Calculated properties

Task: estimate the rVV10 result for W2RhAg (space group P4/mmm).
Answer: near-Fermi-level density of states (DOS, window half-width ≈ 0.4 eV) 0.845 states/eV per atom